When the (110) surface of SrPd4Te2 (P42/mnm) is calculated with r2SCAN, the γ_surf is 0.76 J m-2.

We ran r2SCAN on BiSc3Te2 (Immm) and found that its formation energy per atom is -1.14 eV atom⁻¹.

We ran the study of doping limits (r2SCAN, against HSE06's band edges) on cadmium titanium oxide (Cd2Ti3O8) (P63mc, no. 186) and found that its n-type Fermi-level pinning position below the conduction band edge is 0.45 eV and its E_F − E_V at the p-type doping limit is 2.08 eV.

When wurtzite zinc oxide is calculated with a fit to the RPA's screening (on r2SCAN's bands), the screening wavenumber is 1.39 Å⁻¹.

When potassium zinc molybdenum oxide (K2Zn2Mo3O12) (P21/c, no. 14) is calculated with r2SCAN+U, the crystallographic density D_x is 3.74 g/cm3 and the energy above the convex hull of competing phases is -9 meV per atom.

When TlHoS2 (R-3m) is calculated with r2SCAN+rVV10, the G is 31 GPa and the E is 78 GPa.

We ran r2SCAN on a native nitrogen interstitial in zirconium nitride (Zr7N8) (P-1, no. 2) and found that its binding energy of a single interstitial N atom is -2.33 eV, its volume change on inserting one N atom is 5.8 Å³ and its change in total magnetization of the cell upon insertion of one N atom is 0.00 μ_B.

We ran r2SCAN on a (110)-oriented surface of zirconium germanide (Zr5Ge4) (P41212, no. 92) and found that its work function Φ is 4.23 eV.

When S1 Se2 Sm2 (Cmcm, no. 63) is calculated with HSE06 (remark: 4f levels left out), the calculated band-gap energy is 1.13 eV.

When Ag16 Al8 B7 Lu1 S32 (I-4, no. 82) is calculated with B3LYP, the magnetic moment is 0.00 Bohr magnetons per atom.

We ran r2SCAN+rVV10 on Rb6AlSb3 (P21/m) and found that its compression modulus is 16 GPa.

We ran r2SCAN+rVV10, against HSE06's band edges on interstitial N in Sr4Bi2O (I4mm) and found that its E_A − E_V is 0.36 eV and its deepest defect level measured from the nearest band edge is 0.36 eV.